Simulation summary

- Mg3Zr5C in P6_3/mcm: DFT-r2SCAN (remark: the magnetic order is undecided) net magnetic moment μ 0.07 Bohr magnetons per atom
- Sc4TiCo5 in P4/mmm: r2SCAN+rVV10 net magnetic moment μ 0.17 Bohr magnetons per atom
- Ag7CuCr8Hf8S32 in Fmm2: DFT-r2SCAN net magnetic moment μ 0.00 Bohr magnetons per atom
- Ta2CuGa3 in P63/mmc: DFT-PBEsol net magnetic moment μ 0.00 Bohr magnetons per atom
- SrAgAsO4 in P2_1: DFT-HSE06 net magnetic moment μ 0.00 Bohr magnetons per atom
- Na3Sr2SbO6 in C2/m: DFT-r2SCAN net magnetic moment μ 0.00 Bohr magnetons per atom
- ordered ScMg0.75Zn0.25 in P4/mmm: DFT-r2SCAN (remark: the magnetic order is undecided) net magnetic moment μ 0.00 Bohr magnetons per atom
- HfTi3C4 in R-3m: DFT-r2SCAN net magnetic moment μ 0.00 Bohr magnetons per atom
- 1T-titanium diselenide in P-3m1: rev-vdW-DF2 net magnetic moment μ 0.00 Bohr magnetons per atom
- Rb2BaOsO6 in C2/m: DFT-r2SCAN net magnetic moment μ 0.00 Bohr magnetons per atom
- La3BiCu2O8 in P4mm: DFT-r2SCAN net magnetic moment μ 0.00 Bohr magnetons per atom
- Pr2GeP in P2_1/c: DFT-HSE06 (remark: 4f moments left out) net magnetic moment μ 0.00 Bohr magnetons per atom
- Au3SnP7 in P2_1/m: DFT-r2SCAN net magnetic moment μ 0.00 Bohr magnetons per atom
- LaAlTeO6 in P-31c: DFT-r2SCAN net magnetic moment μ 0.00 Bohr magnetons per atom
- Sn4Se4Br in I4/m: r2SCAN+rVV10 net magnetic moment μ 0.00 Bohr magnetons per atom
- ScAuZn4 in I-4m2: DFT-r2SCAN net magnetic moment μ 0.00 Bohr magnetons per atom